First-principles data

| crystal | space group | case | theory | result | experiment |
|---|---|---|---|---|---|
| Sc6Rh2Sn(101) slab | Immm, #71 | - | r2SCAN | surface energy 1.3 J/m² | - |
| Nd2Mn3CuGe4 | P-4m2 | - | r2SCAN | bulk modulus 88 GPa | - |
| AgCuCdSiTe4 | I-4, #82 | - | r2SCAN+rVV10 | energy of formation -0.2 eV per atom | - |
| beta1-Cu3Al(110) slab | - | - | the study of adsorption in HSE06 (starting from r2SCAN's structures) | adsorption energy of H by HSE06 -0.186 eV | - |
| Ca4N2S | Pnma | (010) surface | r2SCAN+rVV10 | semilocal ionisation energy 2.86 eV; semilocal electron affinity 0.46 eV | - |
| Bi3S4 | R-3m | - | r2SCAN+rVV10 | energy of formation -0.3 eV per atom | - |
| AgPtPS2(010) slab | Cmc2_1, #36 | - | r2SCAN | surface energy 0.7 J/m² | - |
| Cu2CdSiTe2S2 | C2, #5 | - | an optimally tuned hybrid (PBE-based) | tuned share of exact exchange at short range 26.8 %; spread of the Wannier function that it's tuned on 0.73 Å² | - |
| zircon-type lutetium phosphate | I4_1/amd, #141 | - | HSE06 | calculated band gap 8.0 eV | band gap = 8.27 eV (approximate value) |
| RbCu2TaSe4 | Ama2, #40 | - | the study of doping limits (r2SCAN+rVV10, against HSE06's band edges) | n-type doping limit below the conduction-band bottom 0.77 eV; p-type doping limit above the valence-band top -0.34 eV; lower doping limit -0.34 eV | - |
| Ra2NdTaO6 | Fm-3m, #225 | - | r2SCAN | density 8.81 g/cm³; energy above competing phases -59 meV/atom | - |
| Ga2GeS | I-42d, #122 | start: r²SCAN | GW (G0W0 from r2SCAN) | calculated band gap 1.8 eV | - |